Task: estimate the DFT (r2SCAN) result for ScInAlGaO6 (space group R3, #146) (remark: doubtful: it includes the strain energy of another functional's geometry).
Answer: mixing energy relative to ScInGa2O6 and ScInAl2O6 in the R3 structure -0.311 meV/atom